With rSCAN, we obtain for LuAlO3 (No. 160) an effective mass of electrons of 1.66 mₑ.
With rigid-ion Morse (force field), we obtain for ZnCoO2 (No. 47) (remark: doubtful) an elastic-constant Debye temperature TD of 603.2 K.
Calculations on ordered In0.125Ga0.875Se0.625S0.375 (No. 156) with PET-MAD-S 1.6+D3(BJ) (machine-learned potential) yield a cell volume per atom of 23.8 Å³/atom.
With PET-OMat-S (machine-learned potential), we obtain for wurtzite InN ((0001) biaxial strain, ε = +2.25%) a softest optical mode frequency at q = 0 (negative if unstable) of 90.33 cm^-1.
With DFT (PBEsol), we obtain for ordered Cd0.5Zn0.5Se0.875Te0.125 (No. 25) (shear strain of +4.5% between the [001] and [100] directions) an effective mass of electrons of 0.06 mₑ.
With DFT (PBEsol), we obtain for La4Bi3Te (No. 65) a D(E) averaged from about 0.4 eV below to about 0.4 eV above EF of 0.357 states/eV per atom and a ΔE relative to the I4/mmm configuration of 2.347 meV per atom.
With DFT (PBEsol), we obtain for Ag2InGaTe4 (I-42m) a softest optical mode frequency at q = 0 (negative if unstable) of 33.67 cm^-1.
With r²SCAN+rVV10, we obtain for TiRhAgAl (No. 119) (in the unit cell of TiCoAgAl) a D(E) averaged from about 0.2 eV below to about 0.2 eV above EF of 0.759 states/eV per atom and a mean carrier speed at the Fermi energy of 2.833 10⁵ m/s.